crystal	symmetry	case	functional	result
rubidium strontium iridium hydride RbSrIrH6	F-43m	-	r2SCAN	dominant Raman peak position (1500–3000 cm⁻¹ window) 2025 cm^-1; Raman scattering efficiency of the strongest peak in the 1500–3000 cm⁻¹ range 241.5 10⁻⁹ per cm and steradian; Raman efficiency summed over all non-longitudinal modes between 1500 and 3000 cm⁻¹ 278.7 10⁻⁹ per cm and steradian; area of the dominant Raman band in the 1500–3000 cm⁻¹ window normalised to the whole-spectrum area 23 %
rubidium gallium hydride RbGaH4	F-43m	window: 1500 3000	PBEsol	dominant Raman peak position (1500–3000 cm⁻¹ window) 1790 cm^-1; Raman scattering efficiency of the strongest peak in the 1500–3000 cm⁻¹ range 999.4 10⁻⁹ per cm and steradian; Raman efficiency summed over all non-longitudinal modes between 1500 and 3000 cm⁻¹ 1294.0 10⁻⁹ per cm and steradian; integrated intensity of the strongest Raman peak between 1500 and 3000 cm⁻¹ relative to the total above 50 cm⁻¹ (LO modes excluded) 61 %; maximum phonon frequency ω_max at the Gamma point (no NAC) 1790 cm^-1
LiGaH4	I41	-	r2SCAN	dominant Raman peak position (1500–3000 cm⁻¹ window) 1899 cm^-1; Raman scattering efficiency of the strongest peak in the 1500–3000 cm⁻¹ range 356.9 10⁻⁹ per cm and steradian; Raman efficiency summed over all non-longitudinal modes between 1500 and 3000 cm⁻¹ 699.2 10⁻⁹ per cm and steradian; area of the dominant Raman band in the 1500–3000 cm⁻¹ window normalised to the whole-spectrum area 27 %
B1 H3 Li1	C2/m	-	r2SCAN	dominant Raman peak position (1500–3000 cm⁻¹ window) 2335 cm^-1; Raman scattering efficiency of the strongest peak in the 1500–3000 cm⁻¹ range 456.4 10⁻⁹ per cm and steradian; Raman efficiency summed over all non-longitudinal modes between 1500 and 3000 cm⁻¹ 690.6 10⁻⁹ per cm and steradian; area of the dominant Raman band in the 1500–3000 cm⁻¹ window normalised to the whole-spectrum area 49 %
RbSiH3	R3m	-	r2SCAN	dominant Raman peak position (1500–3000 cm⁻¹ window) 1975 cm^-1; Raman scattering efficiency of the strongest peak in the 1500–3000 cm⁻¹ range 299.0 10⁻⁹ per cm and steradian; Raman efficiency summed over all non-longitudinal modes between 1500 and 3000 cm⁻¹ 468.2 10⁻⁹ per cm and steradian; area of the dominant Raman band in the 1500–3000 cm⁻¹ window normalised to the whole-spectrum area 34 %
sodium gallium hydride NaGaH4	Cmcm	-	r2SCAN	dominant Raman peak position (1500–3000 cm⁻¹ window) 1909 cm^-1; Raman scattering efficiency of the strongest peak in the 1500–3000 cm⁻¹ range 433.3 10⁻⁹ per cm and steradian; Raman efficiency summed over all non-longitudinal modes between 1500 and 3000 cm⁻¹ 997.4 10⁻⁹ per cm and steradian; area of the dominant Raman band in the 1500–3000 cm⁻¹ window normalised to the whole-spectrum area 35 %